Calculated properties

When Ba2SnO4 (I4/mmm) is measured, the density is 6.4 g/cm³ (nanostructure, experimental, nanocrystalline powder, hydrostatic in toluene). When unstrained Ba2SnO4 (I4/mmm) is measured, a = 4.13, c = 13.27 Å. Calculations on Ruddlesden-Popper Ba2SnO4 (space group I4/mmm) (+1.5% biaxial strain in the (110) plane) with DFT-PBEsol yield a unit-cell parameter a of 4.163 Å, a unit cell dimension c of 13.36 Å, a crystallographic density D$_x$ of 6.564 g/cc, a mean nearest-neighbour distance of 2.244 Å, a shortest Sn–neighbor distance in the first coordination shell of 2.081 Å and a distance from Sn to its farthest first-shell neighbor of 2.086 Å. With DFT-PBEsol, we obtain for orthorhombic Fe1 Mn1 Ni2 (space group Pmmm, no. 47) (-2% (001) biaxial strain) a unit-cell parameter a of 2.433 Å, a length of lattice vector b of 3.472 Å, a unit cell dimension c of 5.027 Å, a crystallographic density D$_x$ of 8.922 g/cc, a mean nearest-neighbour distance of 2.433 Å and a shortest Mn–neighbor distance in the first coordination shell of 2.433 Å. With DFT-PBEsol, we obtain for tetragonal Au2 Li1 Rb1 (space group P4/mmm, no. 123) a unit-cell parameter a of 3.332 Å, a unit cell dimension c of 7.829 Å, a crystallographic density D$_x$ of 9.291 g/cc, a mean nearest-neighbour distance of 2.894 Å, a shortest Au–neighbor distance in the first coordination shell of 2.748 Å and a distance from Au to its farthest first-shell neighbor of 2.828 Å. When unstrained OsAl2 (MoSi2 type, I4/mmm) is measured, a = 3.162, c = 8.302 Å. Calculations on MoSi2-type OsAl$_2$ (+0.8% (001) biaxial strain) with DFT-PBE yield a unit-cell parameter a of 3.209 Å, a unit cell dimension c of 8.291 Å, a crystallographic density D$_x$ of 9.497 g/cc, a mean nearest-neighbour distance of 2.638 Å, a shortest Os–neighbor distance in the first coordination shell of 2.638 Å and a distance from Os to its farthest first-shell neighbor of 3.209 Å.